Na$_2$ThSb$_2$ (P$\bar{3}$m1) by HISS -> calculated energy gap 1.31 eV